Simulation summary

When SrMg3Pd (space group P2_1/m) is calculated with DFT-r2SCAN, the g(EF) is 0.45 per eV per atom.